Simulation summary

According to r2SCAN meta-GGA, K2TlPO4 (space group Imm2) (+1.5% biaxial strain in the (001) plane) has a mean atomic volume of 17.5 Å³ per atom.